First-principles data

formula	space group	case	theory	result	lab value
LiSc₂CoSi₂	P6̄2m	without spin polarization	r2SCAN meta-GGA	mass per unit volume 3.73 g/cm3; E_coh per atom 4.60 eV atom⁻¹; total DOS at the Fermi energy 0.443 per eV per atom	-
UReB₄	Cmmm	without spin polarization	r2SCAN meta-GGA	mass per unit volume 12.71 g/cm3; E_coh per atom 6.85 eV atom⁻¹; total DOS at the Fermi energy 0.626 per eV per atom	-
half-Heusler lithium zinc arsenide	-	-	r2SCAN+rVV10	mass per unit volume 4.81 g/cm3; E_hull (compound itself excluded from the hull) -123 meV atom⁻¹; E_coh per atom 2.73 eV atom⁻¹	density 4.58 g/cm³ (zincblende)
Cs₂Fe₂O(AsO₄)₂	P3̄m1	-	r2SCAN+U	mass per unit volume 4.51 g/cm3	-
AuBe5	F-43m	-	r2SCAN meta-GGA	mass per unit volume 7.09 g/cm3; E_hull (compound itself excluded from the hull) -8 meV atom⁻¹; E_coh per atom 3.83 eV atom⁻¹; total DOS at the Fermi energy 0.15 per eV per atom	-
NaGdO₂	R3̄m	-	DFT (PBE)	mass per unit volume 5.98 g/cm3; E_hull (compound itself excluded from the hull) 14 meV atom⁻¹; E_coh per atom 5.46 eV atom⁻¹	-
cubic antiperovskite Ca₃GeO	Pm3̄m	without spin polarization	r2SCAN meta-GGA	mass per unit volume 3.33 g/cm3; E_coh per atom 4.34 eV atom⁻¹	-
K2HfSb2	Ibam	-	DFT (PBE)	mass per unit volume 4.08 g/cm3; E_hull (compound itself excluded from the hull) 22 meV atom⁻¹; E_coh per atom 3.16 eV atom⁻¹	-
lanthanum difluoride (LaF₂)	Fm3̄m	-	DFT (PBE)	mass per unit volume 5.68 g/cm3; E_hull (compound itself excluded from the hull) 224 meV atom⁻¹; E_coh per atom 5.64 eV atom⁻¹; total DOS at the Fermi energy 0.72 per eV per atom	-
Li₅Tc₃O₁₃	P6₃	-	r2SCAN meta-GGA	mass per unit volume 3.06 g/cm3; E_hull (compound itself excluded from the hull) 75 meV atom⁻¹; E_coh per atom 4.80 eV atom⁻¹	-
silver plumbite (Ag₂PbO₂)	C2/c	-	r2SCAN meta-GGA	mass per unit volume 8.55 g/cm3; E_hull (compound itself excluded from the hull) -11 meV atom⁻¹; E_coh per atom 3.48 eV atom⁻¹	-
CaCuO(BO₃)	Pmma	-	r2SCAN meta-GGA	mass per unit volume 3.70 g/cm3; E_hull (compound itself excluded from the hull) 209 meV atom⁻¹; E_coh per atom 5.37 eV atom⁻¹; total DOS at the Fermi energy 0.25 per eV per atom	-
TlCr₅S₈	C2/m	-	r2SCAN meta-GGA	mass per unit volume 4.61 g/cm3; E_hull (compound itself excluded from the hull) -6 meV atom⁻¹; E_coh per atom 4.10 eV atom⁻¹	-
NaCuFe2Te3S	Cm	-	r2SCAN meta-GGA	mass per unit volume 4.58 g/cm3; E_hull (compound itself excluded from the hull) 53 meV atom⁻¹; E_coh per atom 3.40 eV atom⁻¹	-
CuZnO₂	Pmma	-	r2SCAN meta-GGA	mass per unit volume 6.88 g/cm3; E_hull (compound itself excluded from the hull) 91 meV atom⁻¹; E_coh per atom 3.87 eV atom⁻¹	-
K2CaH4	I4/mmm	-	r2SCAN meta-GGA	mass per unit volume 1.48 g/cm3; E_hull (compound itself excluded from the hull) 28 meV atom⁻¹; E_coh per atom 2.30 eV atom⁻¹	-
Na3GaP2	Ibam	-	r2SCAN meta-GGA	mass per unit volume 2.46 g/cm3; E_hull (compound itself excluded from the hull) -2 meV atom⁻¹; E_coh per atom 2.68 eV atom⁻¹	-
K3VSnAs4	P21	-	r2SCAN meta-GGA	mass per unit volume 3.41 g/cm3; E_hull (compound itself excluded from the hull) 110 meV atom⁻¹; E_coh per atom 2.91 eV atom⁻¹	-
WReO₄	P2₁	-	r2SCAN meta-GGA	mass per unit volume 10.97 g/cm3; E_coh per atom 6.33 eV atom⁻¹; total DOS at the Fermi energy 0.175 per eV per atom	-
CaIBr	Pnma	-	r2SCAN+rVV10	mass per unit volume 3.80 g/cm3; E_hull (compound itself excluded from the hull) 4 meV atom⁻¹; E_coh per atom 3.78 eV atom⁻¹	-
NaF2	P21/m	-	r2SCAN+rVV10	mass per unit volume 2.62 g/cm3; E_hull (compound itself excluded from the hull) 16 meV atom⁻¹; E_coh per atom 2.97 eV atom⁻¹	-
CrGeO₄	Pmn2₁	-	r2SCAN+U	mass per unit volume 5.55 g/cm3; E_hull (compound itself excluded from the hull) 14 meV atom⁻¹; total DOS at the Fermi energy 0.09 per eV per atom	-
HfRu₃B	Pm3̄m	-	DFT (PBE)	mass per unit volume 11.74 g/cm3; E_hull (compound itself excluded from the hull) -15 meV atom⁻¹; E_coh per atom 7.06 eV atom⁻¹; total DOS at the Fermi energy 0.50 per eV per atom	-
trirutile-type lithium hexafluorotitanate	-	-	r2SCAN meta-GGA	mass per unit volume 3.08 g/cm3; E_coh per atom 4.96 eV atom⁻¹	-
GdVC2	P63/mmc	-	r2SCAN meta-GGA	mass per unit volume 7.80 g/cm3; E_coh per atom 6.45 eV atom⁻¹; total DOS at the Fermi energy 0.32 per eV per atom	-
Ho₃Pd₄Ge₄	Immm	-	r2SCAN meta-GGA	mass per unit volume 9.94 g/cm3; E_hull (compound itself excluded from the hull) -8 meV atom⁻¹; total DOS at the Fermi energy 0.58 per eV per atom	-
Pd3AgCd4	P4/mmm	no spin	r2SCAN meta-GGA	mass per unit volume 10.47 g/cm3; E_coh per atom 2.79 eV atom⁻¹; total DOS at the Fermi energy 0.30 per eV per atom	-
L-SbOF	Pnma	-	r2SCAN meta-GGA	mass per unit volume 5.13 g/cm3; E_hull (compound itself excluded from the hull) -8 meV atom⁻¹; E_coh per atom 4.00 eV atom⁻¹	-
BaMgSi2O6	I4/m	-	r2SCAN meta-GGA	mass per unit volume 3.70 g/cm3; E_hull (compound itself excluded from the hull) 94 meV atom⁻¹; E_coh per atom 6.08 eV atom⁻¹	-
Hf₄Ti₂SbAs₂	I4̄m2	-	r2SCAN meta-GGA	mass per unit volume 10.62 g/cm3; E_hull (compound itself excluded from the hull) 53 meV atom⁻¹; E_coh per atom 5.57 eV atom⁻¹; total DOS at the Fermi energy 0.45 per eV per atom	-
LaAsOSe₂	P2₁/m	-	r2SCAN meta-GGA	mass per unit volume 5.45 g/cm3; E_hull (compound itself excluded from the hull) 10 meV atom⁻¹; E_coh per atom 4.71 eV atom⁻¹	-
Ni₁₀Bi₁₁	C2/m	-	r2SCAN+rVV10	mass per unit volume 9.99 g/cm3; E_hull (compound itself excluded from the hull) 19 meV atom⁻¹; E_coh per atom 3.66 eV atom⁻¹; total DOS at the Fermi energy 0.65 per eV per atom	-